Simulation summary

Crystal & Symmetry & Case & Method & Remark & Result \\
\hline
CdSnO2 (cadmium tin oxide) & I-42d & - & WC & doubtful: it includes the strain energy of another functional's geometry & heat of formation -1.07 eV atom⁻¹ \\
Fe5Co2Pd & I-4m2 & +0.5% biaxial strain in the (001) plane & EAM (force field) & - & average volume per atom 11.9 Å³/atom \\
Pb2CrWO6 (lead chromium tungsten oxide) & Fm-3m & - & LDA & - & net magnetization 0.20 Bohr magnetons per atom \\
Ba2PdAu3Ga4 & P-4m2 & - & r2SCAN & - & calculated E_g 0.00 eV \\
Nb2NiBi & P21/m & +1% biaxial strain in the (010) plane, other dimensions held & PBEsol & - & DOS near E_F (about ±0.2 eV) 0.854 states/eV per atom; strain energy per atom 3.152 meV atom⁻¹; average in-plane normal stress (+ tensile, − compressive) 2.671 GPa \\
RuAlO4 (ruthenium aluminum oxide) & P2_1/c & - & r2SCAN & - & cell parameter a 5.354 Å; b 4.494 Å; c-axis lattice parameter 5.385 Å; mass per unit volume 5.395 g cm⁻³; mean nearest-neighbor separation 1.896 Å; β (conventional cell) 114.2 ° \\
ScAl2Ga2N5 (scandium aluminum gallium nitride) & I-4m2 & +0.5% isotropic strain within the (001) plane & r2SCAN & - & average volume per atom 11.6 Å³/atom \\
SnNa2BrI3 & I4mm & - & HSE06 & - & calculated E_g 1.33 eV \\